Calculated properties

Hf2Zr6Ta2O21 [Ima2] by r²SCAN -> formation energy -3.6 eV atom⁻¹
F2InO2Y [P21] by r²SCAN -> formation energy -3.2 eV atom⁻¹